Calculations on an O atom (bonded to 2 In and 2 Zn at 1.94 to 2.18 Å) in amorphous InGaZnO4 quenched at 270 K/ps (quenched sample no. 6, free of defects) with HSE06 on r²SCAN geometries (remark: such values missed their lab check; a learned potential made the glass) yield an electric quadrupole coupling constant C_Q of the O-17 nucleus of 2.54 MHz.